DFT results

LiNbO3-type zinc metatitanate, element: Zn
functional: r²SCAN+U, harmonic
one-dimensional root-mean-square displacement of zinc at 298 K from r2SCAN+U: 0.083 angstrom